{"compound": "CrBr2", "space_group": "C2/m", "method": "PBEsol0", "remark": "not the ground state", "magnetization M [μB/atom]": 1.3}
{"compound": "Pb3C2Ge", "space_group": "No. 156", "system": "+1.5% biaxial strain parallel to (0001), zero out-of-plane strain", "method": "DFT-PBE", "remark": "doubtful", "strain energy E_s [meV/atom]": 3.615}
{"compound": "Sc3YIn2N6", "space_group": "No. 12", "method": "DFT (LDA)", "electron band mass [mₑ]": 0.29}
{"compound": "CsKMgTe2", "space_group": "No. 115", "method": "DFT (LDA)", "atomic volume [Å³ per atom]": 40}